Within vdW-DF3-opt1, BNbO4 (I-4) is found to have a computed band gap of 4.47 eV.